Simulation summary

r2SCAN run on double perovskite Ca2GdTaO6, (001) surface plane (remark: from the mean of two faces 1.0 eV apart; about 0.8 eV more on a face of like energy) finished: electron affinity χ from a semilocal functional = 1.08 eV, semilocal ionization energy = 5.37 eV
r2SCAN+rVV10 run on cubic beryllium telluride (space group F-43m), (110) surface plane finished: electron affinity χ from a semilocal functional = 3.14 eV, semilocal ionization energy = 5.43 eV
r2SCAN+rVV10 run on orthorhombic F7 Hf1 Ni1 (space group P212121), (001) surface plane finished: electron affinity χ from a semilocal functional = 9.46 eV, semilocal ionization energy = 10.22 eV
r2SCAN+rVV10 run on monoclinic Bi1 O8 Sb1 Sc2 (space group P2/c), (21-1) surface plane (remark: about 2.1 eV less on a face of like energy) finished: electron affinity χ from a semilocal functional = 5.77 eV, semilocal ionization energy = 7.86 eV
r2SCAN+rVV10 run on monoclinic bismuthyl nitrate (space group P21/m), (001) surface plane (remark: about 1.0 eV more on a face of like energy) finished: electron affinity χ from a semilocal functional = 3.94 eV, semilocal ionization energy = 6.94 eV
r2SCAN run on monoclinic rubidium orthoborate (space group P21/c), (10-2) surface plane finished: electron affinity χ from a semilocal functional = -0.60 eV, semilocal ionization energy = 2.61 eV
r2SCAN run on Cs3BS3 (space group P21/c), (100) surface finished: electron affinity χ from a semilocal functional = 0.32 eV, semilocal ionization energy = 3.39 eV
r2SCAN run on orthorhombic barium digermanate (space group Cmce), (001) surface plane finished: electron affinity χ from a semilocal functional = 2.18 eV, semilocal ionization energy = 5.01 eV
r2SCAN+rVV10 run on monoclinic In1 N1 O4 (space group P21/c), (001) surface plane finished: electron affinity χ from a semilocal functional = 6.12 eV, semilocal ionization energy = 8.93 eV
r2SCAN+rVV10 run on monoclinic Cs1 Mg1 Si1 Te3 (space group P21/c), (011) surface plane finished: electron affinity χ from a semilocal functional = 2.13 eV, semilocal ionization energy = 4.42 eV
r2SCAN run on trigonal Ca4 O9 Ta2 (space group P-3c1), (0001) surface plane finished: electron affinity χ from a semilocal functional = -1.18 eV, semilocal ionization energy = 3.90 eV
r2SCAN+rVV10 run on monoclinic Al1 La3 S6 Se1 Zn1 (space group P21), (001) surface plane finished: electron affinity χ from a semilocal functional = 3.22 eV, semilocal ionization energy = 5.75 eV
r2SCAN+rVV10 run on monoclinic F4 In1 O2 Sb1 (space group P21/c), (001) surface plane (remark: from the mean of two faces 0.7 eV apart) finished: electron affinity χ from a semilocal functional = 6.49 eV, semilocal ionization energy = 8.92 eV
r2SCAN+rVV10 run on cubic Na1 Pr1 Te2 (space group Fd-3m), (100) surface plane (remark: 4f levels left out) finished: electron affinity χ from a semilocal functional = 3.72 eV, semilocal ionization energy = 5.00 eV
r2SCAN+rVV10 run on InAsSe3 (space group Cmc21), (010) surface finished: electron affinity χ from a semilocal functional = 4.64 eV, semilocal ionization energy = 5.51 eV
r2SCAN+rVV10 run on orthorhombic cadmium diphosphide, (100) surface plane finished: electron affinity χ from a semilocal functional = 3.24 eV, semilocal ionization energy = 4.82 eV